Computed values

We ran r2SCAN+rVV10 on rhombohedral Sr8Bi3AsI4 (R-3m) and found that its calculated E_g (with SOC) is 0.78 eV.
We ran r2SCAN+U on tetragonal Mg30CoHfO32 (P4/mmm) and found that its Bader partial charge averaged over Mg sites is 1.74 e, its Bader partial charge averaged over Co sites is 0.68 e, its Bader partial charge averaged over Hf sites is 2.08 e and its Bader partial charge averaged over O sites is -1.72 e.
When Ca2Mg3Zn3Ge3 (P-62m) is calculated with DFT (r2SCAN), the free-carrier plasma energy without interband screening is 2.77 eV, the lowest of the three principal unscreened plasma energies is 2.14 eV, the lowest plasmon frequency is 13.03 eV, the solar absorptance of an opaque sample is 53 %, the visible transmittance T_vis at a film thickness of 10 nm is 22 % and the hyperbolic spectral bandwidth Δ(ħω) is 0.00 eV.
When CaRh3SnSi (P-6m2) is calculated with DFT (r2SCAN), the distance between the nearest rhodium and silicon atoms is 2.44 Å, the distance between the nearest rhodium and tin atoms is 2.58 Å and the distance between the nearest calcium and tin atoms is 3.33 Å.
When orthorhombic Zr3BBi (Cmcm) is calculated with DFT (r2SCAN), the Bader partial charge averaged over Zr sites is 1.27 e, the Bader partial charge averaged over B sites is -2.22 e and the Bader partial charge averaged over Bi sites is -1.59 e.
When tetragonal LaPtAl2Ge (I4mm) is calculated with DFT (r2SCAN), the La 5d PDOS at E_F (states/eV/La atom) is 0.36, the La 4f PDOS at E_F (states/eV/La atom) is 0.064, the Pt 5d PDOS at E_F (states/eV/Pt atom) is 0.11, the Al 3p PDOS at E_F (states/eV/Al atom) is 0.19, the Ge 4s PDOS at E_F (states/eV/Ge atom) is 0.013 and the Ge 4p PDOS at E_F (states/eV/Ge atom) is 0.15.
We ran r2SCAN+SOC on Cs4In2S5 (P-1) and found that its r2SCAN-calculated gap including spin-orbit effects is 2.73 eV.
We ran DFT (r2SCAN) on monoclinic CaO2 (C2/c) and found that its elastic stiffness C11 is 171 GPa, its elastic stiffness C12 is 70.9 GPa, its elastic stiffness C13 is 81.1 GPa, its elastic stiffness C22 is 150 GPa, its elastic stiffness C23 is 62.1 GPa and its elastic stiffness C33 is 150 GPa.
We ran r2SCAN+rVV10 on monoclinic C14H20O3S (C2) and found that its Bader partial charge averaged over C sites is 0.02 e, its Bader partial charge averaged over H sites is 0.05 e, its Bader partial charge averaged over O sites is -1.30 e and its Bader partial charge averaged over S sites is 2.63 e.
When orthorhombic Cs3AuSn4 (Pmmn) is calculated with DFT (r2SCAN), the calculated minimum vertical band gap in the presence of SOC is 0.93 eV.
When orthorhombic MgMnSe2 (Pna21) is calculated with r2SCAN+rVV10, the electron effective mass along [010] is 0.39 m_e, the c-axis electron effective mass is 0.55 m_e and the m_e*[100] is 0.59 m_e.
When tetragonal LiPd2In (I4/mmm) is calculated with DFT (r2SCAN), the reflectance at 450 nm is 53 %, the reflectance at 550 nm is 60 %, the reflectance at 633 nm is 67 % and the reflectance at 650 nm is 69 %.
When Hf8Pd3Ag (P4/mmm) is calculated with DFT (r2SCAN), the Hf 5d PDOS at E_F (states/eV/Hf atom) is 0.56, the Pd 4d PDOS at E_F (states/eV/Pd atom) is 0.23 and the Ag 4d PDOS at E_F (states/eV/Ag atom) is 0.049.
When TlCuTcBr6 (P312) is calculated with hybrid DFT (HSE06), the calculated E_g (direct) is 1.21 eV.
When hexagonal LaAgAs (P63/mmc) is calculated with DFT (r2SCAN) (remark: metallic, and in good metals electrons carry most of the heat), the ratio of bulk modulus to shear modulus is 2.04, the longitudinal elastic wave velocity (v_l) is 4.21 km/s, the speed of sound (transverse waves) is 2.29 km/s, the mean sound speed is 2.56 km/s, the T_D is 264 K and the κ_L,min is 0.59 W/m-K.
When Ba3Sr7Ca2 (Cmmm) is calculated with DFT (r2SCAN), the plasma frequency ω_p is 1.25 eV, the rms electron group velocity at E_F is 2.02 ×10⁵ m/s, the ρ_0 × λ is 74.4 ×10⁻¹⁶ Ω m², the minimum plasma energy ħω_p is 0.53 eV, the ħω_p (max) is 1.60 eV and the ρλ product along the best axis is 50.4 ×10⁻¹⁶ Ω m².